Computed values

## Cu1 Y2 Zn1 (P4/mmm)
DFT (r2SCAN) results
remark: without LO-TO splitting
maximum zone-center phonon frequency (no LO-TO splitting): 155 1/cm

## Al2 As2 In3 P3 (R3m)
DFT (r2SCAN) results
mh* (harmonic average over directions): 0.228 m_e

## Bi1 Li1 Rb2 (Cmcm), under biaxial strain of -2% in the (001) plane
DFT-PBEsol results
cell volume per atom: 39.1 Å^3/atom

## Cd3 Hg2 Se5 (R3m)
evGW0@r2SCAN results
theoretical band gap Eg: 0.52 eV

## BaGaBi (P3m1)
DFT (r2SCAN) results
average electron effective mass: 0.28 m_e

## Ag2 B1 Ga1 O4 (I-4), under biaxial strain of +0.75% in the (001) plane
DFT (r2SCAN) results
cell volume per atom: 11.3 Å^3/atom

## In4NSbAs2 (Pm)
DFT (r2SCAN) results
density of states within about 0.4 eV of the Fermi energy: 0.098 states/eV per atom
maximum zone-centre vibrational frequency of the computational cell: 471.0 1/cm
E_mix (ref. In4NAs3 and In4NSb3, both Pmm2): 20.93 meV atom⁻¹

## La1 Mg3 (Fm-3m)
DFT (r2SCAN) results
polycrystalline P-wave velocity: 4.791 km s⁻¹
polycrystalline transverse sound velocity: 2.917 km s⁻¹
Debye temperature (elastic): 322.8 K

## C1 N1 Ta1 Zr1 (P63mc), at the lattice parameters of TaNbCN
AM05 results
density of states within about 0.2 eV of the Fermi energy: 0.243 states/eV per atom

## Ag1 Te2 Y1 (P2/m)
DFT (r2SCAN) results
ε(0): 16.1

## Mg2YNi2 (I4/mmm)
HISS results
theoretical band gap Eg: 0.00 eV

## F6 Li1 Ti1 Tl1 (P312)
DFT (r2SCAN) results
unit-cell parameter a: 5.214 Å
c-axis lattice parameter: 6.027 Å
mass per unit volume: 4.367 g cm⁻³
avg. NN distance rNN: 1.993 Å